DFT results

| Compound | Symmetry | Theory | Remark | Crystal density [g cm⁻³] |
|---|---|---|---|---|
| magnesium platinum germanide (Mg$_{5}$Pt$_{4}$Ge) | P4/mmm | r²SCAN | elastically unstable | 10.1 |